Simulation summary

Crystal  Space group  Method  Formation energy from the elements [eV atom⁻¹]
GeY2S4  I-4m2, no. 119  LDA  -1.6